When a neutral O interstitial in Hf2Se3Te (C2/m) (24-atom cell) is calculated with rVV10, the DOS near EF (about ±0.4 eV) is 0.118 states/eV per atom.